Computed values

With r²SCAN, we obtain for RbScPb (space group P4/nmm) a formation energy per atom of -0.40 eV/atom.

Calculations on 3R-AlCuO2 with derived from r²SCAN and from harmonic phonons (PBEsol) yield a volumetric heat capacity at 298 K (PBEsol, harmonic approximation) of 2.97 MJ/(m³·K).

With HSE06, we obtain for VCsB2O6 (space group Cc, No. 9) a computed energy band gap of 4.12 eV.

Calculations on NbTaNa2S4 (space group P-6m2, No. 187) (temperature: 300) with r²SCAN yield a 4ph scattering rate Γ_4ph normalised by the total rate for heat-carrying modes at 300 K (BTE with r2SCAN force constants) of 7 % and a phonon mean free path at 50% cumulative lattice thermal conductivity at 300 K (BTE, r2SCAN) of 47.0 nm.

With r²SCAN, we obtain for CdAsP (space group I212121, No. 24) a mean atomic volume of 23.9 Å3/atom.

With r²SCAN, we obtain for Sr2Cu2I (space group P-6m2) a mean atomic volume of 29.2 Å3/atom.

Calculations on Zn4Y3BaSe2 (space group R-3m, No. 166) with r²SCAN yield a formation energy per atom of -1.13 eV/atom.

Calculations on Li3PdH3 (space group P4/nmm) with r²SCAN yield a plasma energy ħω_p (r2SCAN) of 2.62 eV, a r2SCAN resistivity of a square wire of width 8 nm at 300 K of 30.4 μΩ cm, a phonon contribution to the resistivity at 77 K (Ziman formula, r2SCAN meta-GGA) of 0.99 μΩ cm, a r2SCAN relative temperature coefficient of the electron-phonon resistivity, d(ln ρ)/dT, at 300 K of 0.59 % per K, a r2SCAN Drude scattering time τ at 300 K of 47.0 fs and a ρ_max/ρ_min over crystal directions of 869.41.

With r²SCAN+D4, we obtain for Ar2Hg (space group P-3m1, No. 164) (remark: or more) an effective electron mass mn* in the direction of largest mass of 50 m₀ and a highest hole effective mass in any crystal direction of 50 m₀.

Calculations on Pd4Y3Ca (space group Im-3m, No. 229) with r²SCAN yield a formation energy per atom of -0.83 eV/atom.

With r²SCAN, we obtain for CdCuAcSe3 (space group Cmcm, No. 63) a magnetic moment per atom of 0.00 μB/atom.

As measured, ZnLiAs (F-43m) has a band gap of 1.5 eV (direct). Calculations on ZnLiAs (space group P63mc, No. 186) with HSE06 yield a computed energy band gap of 1.37 eV.

Calculations on HgHCO3 (space group P21/c, No. 14) with the Bethe-Salpeter equation (on r²SCAN's bands) yield a BSE-calculated electron–hole binding energy of the lowest-lying spin-singlet exciton of 0.969 eV, an energy separation from S1 to the first bright excitonic state of 0.000 meV, an E(first non-dark singlet) − E(S1) of 0.000 meV, a total oscillator strength density of the lowest-lying bright exciton of 6.70 per nm³, a f_osc (first bright exciton, optimal polarization) of 20.1 per nm³ and an energy of the lowest singlet exciton relative to the lowest triplet of 746.9 meV.

Calculations on Th3ScPb3Bi (space group R3m) with r²SCAN yield a ρ_calc of 10.08 g/cc, a ΔE vs. competing phases of 35 meV atom⁻¹, a cohesive energy Ec of 4.63 eV/atom and a density of states at the Fermi level of 0.23 per eV per atom.

With r²SCAN+rVV10, we obtain for InLiTe2 (space group I41/amd, No. 141) a magnetic moment per atom of 0.00 μB/atom.

With r²SCAN, we obtain for MoV3P4 (space group P-6m2, No. 187) a mean atomic volume of 13.8 Å3/atom.